DFT results

[ωB97M-V//r2SCAN+rVV10] amorphous HfO2 (6.7 OH per nm²) with Ru(EtCp)2 chemisorbed at a surface O-H site as O-Ru(EtCp)* after loss of one ethylcyclopentadiene molecule, H2 adsorbed, lateral cell area: 1.19 nm² (remark: not checked against measurements; one patch of a glass that a learned potential made; the adsorbed molecule has a nearly broken bond; the reference surface relaxed to a lower form): molecular E_ads, negative for exothermic adsorption = -0.26 eV
[optB88-vdW//r2SCAN+rVV10] amorphous Si3N4 with 4.3 NH2 and 4.3 NH per nm², SiH4 adsorbed, 1.16 nm² cell (remark: not checked against measurements; one patch of a glass that a learned potential made; the slab has a lower form): molecular E_ads, negative for exothermic adsorption = -0.44 eV